Formula  Symmetry  Theory  Computed bandgap energy [eV]
Mo6GeSi  Pm-3  HSE03  0.0
MoRuAg  I4mm, No. 107  HSE06  0.0
L12 PtCo₃  -  rSCAN  0.0
AgAsO₂  P2₁/m, No. 11  HSE06  3.1